r2SCAN predicts that Li$_{4}$K$_{2}$AsSb (Pmm2) (remark: without LO-TO splitting) has an ω$_{max}$(Γ) of 437 cm⁻¹.